- amorphous InGaZnO4 cooled from the melt at 3 K/ps, Zn atom (bonded to 4 O; 2.42 Å from the defect) at interstitial H (charge +1; as a hydroxyl; nearest metals Zn at 2.4 Å, Zn at 2.5 Å, In at 2.6 Å, In at 2.8 Å and Ga at 3.3 Å): DFT (r2SCAN) (remark: such values missed their lab check; a learned potential made the glass) QCC C_Q for Zn-67 22.5 MHz, asymmetry parameter of the nuclear quadrupole interaction 0.39